Simulation summary

crystal; symmetry; case; theory; γ_surf [J m-2]
AgCuCl2; P3m1; (11-20) surface, 5.9 Å film; DFT-PBE; -0.02